G0W0 from r2SCAN + r2SCAN relaxation energies gives a substitutional niobium impurity at the aluminum site (Nb_{Al}) in cubic AlGa7As8 (F-43m) (ordered phase of the alloy) (remark: spin-orbit coupling matters here, and is left out; less sure for a partly filled d or f shell; a charge may not be stable; not converged with the cell's size; not checked against measurements) an ε(2+/+) − Ev of 0.16 eV.
DFT (r2SCAN) gives a Zn atom (bonded to 4 O; 2.31 Å from the defect) at an O vacancy holding two H (charge +2; as one H on metal and a hydroxyl; the missing O was bonded to 3 In and 1 Zn; nearest metals In at 2.1 Å, In at 2.3 Å, Zn at 2.3 Å, In at 2.6 Å and Ga at 3.3 Å) in amorphous multicomponent oxide with In, Ga and Zn cations in a mole ratio of 4:1:1 (remark: such values missed their lab check; a learned potential made the glass) a ⁶⁷Zn C_Q of 46.9 MHz and an electric field gradient asymmetry parameter of 0.85.